[HSE06] HfScCo (Ima2, no. 46) (remark: doubtful): E_mix (ref. Sc2Co and Hf2Co, both I4/mcm) = 32.51 meV per atom